| Crystal | Case | Theory | Remark | Result |
|---|---|---|---|---|
| OH-terminated amorphous Ta2O5 (4.7 OH nm⁻²) | reaction [C2H3O2]* + Ru(tmm)(CO)3 → [C2H3O2]Ru(tmm)(CO)2* + CO (Ru(tmm)(CO)3 = tricarbonyl(trimethylenemethane)ruthenium) at a full inhibitor layer of acetic acid (bound by AcOH + OH* → C2H3O2* + H2O; 3.9 per nm²), surface cell area 1.27 nm², p = 10 Pa | transition-state theory on HSE06-D3(BJ)//r2SCAN+rVV10 | not checked against measurements; from a constrained structure, not a true saddle; one patch of a glass that a learned potential made; the slab has a lower form; with estimated vibrations | base-10 logarithm of the unimolecular rate constant from the adsorbed state in s⁻¹ at 250 °C -5.9 |
| clean Mo(110) | reaction MoO2(acac)2 → MoO(acac)2* + O* (MoO2(acac)2 = bis(acetylacetonato)dioxomolybdenum) at a full inhibitor layer of bis(dimethylamino)dimethylsilane (bound by SiMe2(NMe2)2 → SiC6H17N2* + ½ H2; 2.0 per nm²), surface cell area 1.54 nm², p = 10 Pa | transition-state theory on rev-vdW-DF2//r2SCAN+rVV10 | not checked against measurements; from a constrained structure, not a true saddle; the adsorbed precursor is ionized, so this holds only at about one per cell; the inhibitors move aside, over an unknown barrier; the rate leaves out the wait in a deeper state, so may be far too fast; the top may be a constrained point on the way into the layer; with estimated vibrations | base-10 logarithm of the unimolecular rate constant from the adsorbed state in s⁻¹ at 250 °C -1.7 |
| bare W(110) | reaction [C5H7O2]* + Mo(NtBu)2(NMe2)2 → NMe2* + [C5H7O2]Mo(NtBu)2(NMe2)* (Mo(NtBu)2(NMe2)2 = bis(tert-butylimido)bis(dimethylamido)molybdenum) at a full inhibitor layer of acetylacetone (enol) (bound by Hacac → C5H7O2* + ½ H2; 2.7 per nm²), less one molecule per cell,, 1.48 nm² cell, gas at 10 Pa | transition-state theory on rev-vdW-DF2//r2SCAN+rVV10 | not checked against measurements; from a constrained structure, not a true saddle; with estimated vibrations | base-10 logarithm of the unimolecular rate constant from the adsorbed state in s⁻¹ at 250 °C -5.8 |
| OH-terminated amorphous SiO2 (4.1 OH nm⁻²) | reaction O-H* + Ru(EtCp)2 → O-Ru(EtCp)* + EtCpH (Ru(EtCp)2 = bis(ethylcyclopentadienyl)ruthenium) at a full inhibitor layer of butyltrihydroxysilane (bound by Si(nBu)(OH)3 + H* → SiC4H11O2* + H2O; 2.8 per nm²), surface cell area 1.45 nm², p = 10 Pa | transition-state theory on ωB97M-V//r2SCAN+rVV10 | not checked against measurements; from a constrained structure, not a true saddle; one patch of a glass that a learned potential made; the slab has a lower form; with estimated vibrations | base-10 logarithm of the unimolecular rate constant from the adsorbed state in s⁻¹ at 250 °C -20.3 |
| a-MoO3 with 4.1 OH/nm² (Mo native oxide model) | reaction Mo(NtBu)2(NMe2)2 → Mo(NtBu)2(NMe2)* + NMe2* (Mo(NtBu)2(NMe2)2 = bis(tert-butylimido)bis(dimethylamido)molybdenum), surface cell area 1.46 nm², p = 10 Pa | transition-state theory on optB88-vdW//r2SCAN+rVV10 | r2SCAN+rVV10 missed its lab check on sticking probabilities; an electron probably moves on adsorption; from a constrained structure, not a true saddle; its electronic state is in doubt; one patch of a glass that a learned potential made; the adsorbed molecule is an ion; with estimated vibrations | base-10 logarithm of the unimolecular rate constant from the adsorbed state in s⁻¹ at 250 °C 1.7 |
| pristine TiN(100) | reaction [C2H6N]* + Ru(PhEt)(Et-chd) → [C2H6N]Ru(PhEt)* + Et-chd (Ru(PhEt)(Et-chd) = (1-ethyl-1,4-cyclohexadiene)(ethylbenzene)ruthenium) at a full inhibitor layer of bis(dimethylamino)dimethylsilane (bound by SiMe2(NMe2)2 → SiC4H12N* + C2H6N*; 1.1 per nm²), surface cell area 1.78 nm², p = 10 Pa | transition-state theory on optB88-vdW//r2SCAN+rVV10 | not checked against measurements; from a constrained structure, not a true saddle; its electronic state is in doubt; with estimated vibrations | base-10 logarithm of the unimolecular rate constant from the adsorbed state in s⁻¹ at 250 °C -15.0 |
| OH-terminated amorphous HfO2 (6.7 OH nm⁻²) | reaction O-H* + HfI4 → O-HfI3* + HI at a full inhibitor layer of aniline (bound by aniline + OH* → C6H6N* + H2O; 4.2 per nm²), less one molecule per cell,, surface cell area 1.19 nm², p = 10 Pa | transition-state theory on ωB97M-V//r2SCAN+rVV10 | not checked against measurements; one patch of a glass that a learned potential made; with estimated vibrations | base-10 logarithm of the unimolecular rate constant from the adsorbed state in s⁻¹ at 250 °C 6.7 |
| silicon (100)-(2×1) surface in which every dimer carries one OH group and one hydrogen atom (OH always on the same side of the row) | reaction Si-H* + MoO2Cl2 → Si-(MoO2Cl2·H)*, surface cell area 1.18 nm², p = 10 Pa | transition-state theory on rev-vdW-DF2//r2SCAN+rVV10 | this method missed its lab check on sticking probabilities; with estimated vibrations | base-10 logarithm of the unimolecular rate constant from the adsorbed state in s⁻¹ at 250 °C 4.5 |
| bare Ru(0001) | reaction Ru(PhEt)(Et-chd) → Ru(PhEt)* + Et-chd* (Ru(PhEt)(Et-chd) = (1-ethyl-1,4-cyclohexadiene)(ethylbenzene)ruthenium) at a full inhibitor layer of pyridine (bound by pyridine → pyridine*; 2.5 per nm²), 1.57 nm² cell, gas at 10 Pa | transition-state theory on rev-vdW-DF2//r2SCAN+rVV10 | not checked against measurements; from a constrained structure, not a true saddle; its electronic state is in doubt; the inhibitors move aside, over an unknown barrier; with estimated vibrations | base-10 logarithm of the unimolecular rate constant from the adsorbed state in s⁻¹ at 250 °C -32.2 |
| OH-terminated amorphous Al2O3 (7.2 OH nm⁻²) | reaction O-H* + MoO2Cl2 → O-MoO2Cl* + HCl at a full inhibitor layer of butylphosphonic acid (bound by BuPO3H2 + OH* → PC4H10O3* + H2O; 5.4 per nm²), surface cell area 1.11 nm², p = 10 Pa | transition-state theory on ωB97M-V//r2SCAN+rVV10 | not checked against measurements; from a constrained structure, not a true saddle; one patch of a glass that a learned potential made; the reference layer relaxed to a lower form; the slab has a lower form; with estimated vibrations | base-10 logarithm of the unimolecular rate constant from the adsorbed state in s⁻¹ at 400 °C -27.6 |
| hydroxylated m-ZrO2(-111) with 4.5 bridging OH/nm² | reaction Hf(MeCp)2Me2 → Hf(MeCp)2Me* + Me* (Hf(MeCp)2Me2 = dimethylbis(methylcyclopentadienyl)hafnium), surface cell area 1.33 nm², p = 10 Pa | transition-state theory on ωB97M-V//r2SCAN+rVV10 | r2SCAN+rVV10 missed its lab check on sticking probabilities; with estimated vibrations | base-10 logarithm of the unimolecular rate constant from the adsorbed state in s⁻¹ at 250 °C 5.5 |
| clean Cu(111) | reaction [C5H7O2]* + Ta(NMe2)5 → NMe2* + [C5H7O2]Ta(NMe2)4* (Ta(NMe2)5 = pentakis(dimethylamido)tantalum) at a full inhibitor layer of acetylacetone (enol) (bound by Hacac → C5H7O2* + ½ H2; 2.7 per nm²), surface cell area 1.48 nm², p = 10 Pa | transition-state theory on rev-vdW-DF2//r2SCAN+rVV10 | not checked against measurements; from a constrained structure, not a true saddle; with estimated vibrations | base-10 logarithm of the unimolecular rate constant from the adsorbed state in s⁻¹ at 250 °C -0.3 |
| clean Pt(111) | reaction HfCp2Me2 → Hf(C5H5)2Me* + Me* (HfCp2Me2 = bis(cyclopentadienyl)dimethylhafnium), surface cell area 1.07 nm², p = 10 Pa | transition-state theory on rev-vdW-DF2//r2SCAN+rVV10 | this method missed its lab check on sticking probabilities; a lower path may exist; a lower, reacted state exists; its electronic state is in doubt; with estimated vibrations | base-10 logarithm of the unimolecular rate constant from the adsorbed state in s⁻¹ at 250 °C 11.4 |
| amorphous Si3N4 surface with 4.3 NH2 nm⁻² and 4.3 NH nm⁻² | reaction MoOF4 → MoOF3* + F* at a full inhibitor layer of acetylacetone (enol) (bound by Hacac + NH2* → C5H7O2* + NH3; 3.4 per nm²), less one molecule per cell,, surface cell area 1.16 nm², p = 10 Pa | transition-state theory on HSE06-D3(BJ)//r2SCAN+rVV10 | not checked against measurements; an unconfirmed saddle; its edge-sharing tetrahedra may be unusually reactive; one patch of a glass that a learned potential made; other bonds change too; the slab has a lower form; with estimated vibrations | base-10 logarithm of the unimolecular rate constant from the adsorbed state in s⁻¹ at 400 °C -4.9 |
| OH-terminated amorphous TiO2 (4.1 OH nm⁻²) | reaction O-H* + Hf(NMe2)4 → O-Hf(NMe2)3* + HNMe2 (Hf(NMe2)4 = tetrakis(dimethylamido)hafnium) at a full inhibitor layer of butylphosphonic acid (bound by BuPO3H2 + OH* → PC4H10O3* + H2O; 3.4 per nm²), surface cell area 1.46 nm², p = 10 Pa | transition-state theory on HSE06-D3(BJ)//r2SCAN+rVV10 | not checked against measurements; from a constrained structure, not a true saddle; one patch of a glass that a learned potential made; with estimated vibrations | base-10 logarithm of the unimolecular rate constant from the adsorbed state in s⁻¹ at 250 °C -53.6 |
| Cu2O(100) with 5.6 bridging OH per nm² (a model of copper's native oxide) | reaction TiCl4 → TiCl3* + Cl* (with one of the surface's OH pulled off it and onto the Ti, so that the unit has no bond to the surface), 1.43 nm² cell, gas at 10 Pa | transition-state theory on HSE06-D3(BJ)//r2SCAN+rVV10 | r2SCAN+rVV10 missed its lab check on sticking probabilities; includes a rearrangement of the surface | base-10 logarithm of the unimolecular rate constant from the adsorbed state in s⁻¹ at 250 °C 12.6 |